DFT results

When aqueous [Ag(C2O4)2]³⁻ (roughly T-shaped, singlet, ligand bound by 3 carboxyl O; ligand, in any protonation state: oxalate) is calculated with ωB97M-V/SMD//B3LYP-D4 with no outer waters, the min. WBI, Ag–O(ligand carboxyl) is 0.09 and the highest Ag–O(carboxyl) Wiberg bond order is 0.21.